Calculated properties

1. regular-density glassy SiO2 (structure created by bond switching), reaction Si-O + HCl → Si-Cl + H-O of one molecule with one Si-O bond, one representative site, d(Si–O) = 1.62 Å, ∠Si–O–Si = 156°, attacked Si bound to 4 O, leaving O to 2 Si: r²SCAN+rVV10 (remark: the glass is a bond-switching model) calculated zone-centre energy gap of the cell prior to the molecule's arrival 6.32 eV, calculated E_g(Γ) of the cell in the reactant complex 5.91 eV
2. amorphous GeS2 network, reaction S-S + CH3OH → S-OCH3 + H-S of one molecule with one S-S bond, one 2.06 Å S–S bond picked for a low transition state, attacked S bonded to 1 S and 1 Ge, leaving S bonded to 1 S and 1 Ge at 93° to the bond: PBE0-D3(BJ) on r²SCAN+rVV10 geometries (remark: a learned potential made the glass; the highest of 2 saddles; a higher saddle may lie on the way) calculated gamma-point energy gap of the simulation cell at the TS geometry 3.14 eV
3. methylated silica glass (SiCOH) with equal numbers of methyl groups and Si atoms (simulation cell Si22C22O33H66), reaction Si-CH3 + HBr → Si-Br + CH4 of one molecule with one Si-CH3 bond, attack on Si bonded to 2 O and 2 C, cleaving one 1.85 Å bond to C that carries 3 H and 1 Si, at 111°, 111° and 113° to that bond, site chosen for low TS energy: PBE0-D3(BJ) on r²SCAN+rVV10 geometries (remark: the glass is a bond-switching model) calculated zone-centre energy gap of the cell prior to the molecule's arrival 7.66 eV, calculated E_g(Γ) of the cell in the reactant complex 7.67 eV, calculated gamma-point energy gap of the simulation cell at the TS geometry 5.74 eV, calculated E_g(Γ) of the product cell 7.71 eV
4. amorphous SrTiO3 network, reaction Sr-O + H2 → Sr-H + H-O of one molecule with one Sr-O bond, for cleavage of one typical Sr–O bond of length 2.48 Å, Sr center bound to 6 O, departing O bound to 1 Ti and 3 Sr, angles at O of 99°, 110° and 149° to the bond: PBE0-D3(BJ) on r²SCAN+rVV10 geometries (remark: a learned potential made the glass) calculated zone-centre energy gap of the cell prior to the molecule's arrival 5.25 eV, calculated E_g(Γ) of the cell in the reactant complex 5.24 eV